First-principles data

With PW91, we obtain for monoclinic Ge2SSnTe2(0 1 0) (Cm, #8) (8.4 Å thick) an ionization energy of 4.80 eV.
Calculations on rhombohedral MnSe5Zn4(11-20) (R3m, #160) (4.1 Å thick) with PBE yield an ionization energy of 5.31 eV.
With EAM (force field), we obtain for monoclinic CoFe4(1 0 0) (C2/m, #12) (6.9 Å thick) a surface energy per unit area of 1.65 J m⁻².
With PET-OMat-S (machine-learned potential), we obtain for V(P)⁰ (4-fold site) in trigonal BInP2 (P3m1, #156) (36-atom supercell, elemental reference states) an E_f of -0.54 eV.
With PBE+D3(BJ), we obtain for HfSSe (C2/m) a direction-averaged hole mass m_h (harmonic mean) of 0.355 m₀.
Calculations on the (11-20) surface of BaAu2 (P6/mmm) (9.6 Å film) with PBEsol yield a mean nearest-neighbour distance of 2.958 Å, a film thickness t from the outermost nuclear positions of 7.175 Å and a shortest nearest-neighbor distance of 2.735 Å.
Calculations on V(In)⁰ (site 1 of 2) in trigonal Al4In4N12ScY3 (P3m1, #156) (simulation box of 24 atoms) with r2SCAN (remark: doubtful: the cell isn't fully relaxed) yield a calculated widest gap in the density of states around E_F of 1.221 eV and a calculated energy of the lowest unoccupied state relative to the highest occupied state of 0.000 eV.
With LDA, we obtain for V(S)⁰ (site 4 of 4) in triclinic Ge3S4Se4Si (P1, #1) (simulation box of 36 atoms) a calculated widest gap in the density of states around E_F of 1.061 eV and a calculated energy of the lowest unoccupied state relative to the highest occupied state of 1.061 eV.
With PBE, we obtain for rhombohedral AuNi (R-3m, #166) a cell parameter a of 2.811 Å and a lattice parameter c of 12.87 Å.
Calculations on tetragonal germanium diselenide(1 1 0) (I-42d, #122) (10.7 Å thick) with PET-OMAD-S (machine-learned potential) yield a surface energy per unit area of 0.51 J m⁻².
With LDA, we obtain for a film with its surfaces parallel to the (100) planes of titanium monosilicide (about 7 Å thick, with hafnium in place of the outermost titanium) a WF of 3.90 eV.
Calculations on cuprite-type silver(I) oxide(1 1 1) (8.1 Å thick) with PBE+D4 (remark: doubtful: it includes the strain energy of another functional's geometry) yield a surface energy per unit area of 0.72 J m⁻².
Calculations on V(Mo)⁰ in a sheet of molybdenum disulphide (+1.2% in-plane biaxial strain, 36-atom supercell) with HSE06 (remark: doubtful) yield a calculated widest gap in the density of states around E_F of 0.666 eV and a calculated energy of the lowest unoccupied state relative to the highest occupied state of 0.666 eV.
Calculations on monoclinic CaMgO4(0 0 1) (P21/c, #14) (10.3 Å thick) with HSE06@PBE yield a calculated energy gap of 4.93 eV.
Calculations on orthorhombic MoSi4Ti(1 1 0) (F222, #22) (8.2 Å thick) with PBE yield a D(E) averaged from about 0.2 eV below to about 0.2 eV above E_F of 0.521 states/eV per atom.
In the lab, AlN (P63mc) shows an ionisation energy of 9.5 eV (air-exposed epitaxial film, unchanged after sputter and anneal, synchrotron ARUPS). With PBEsol, we obtain for the (11-20) surface of wurtzite AlN (P63mc) (4.7 Å film) an ionization energy of 5.44 eV.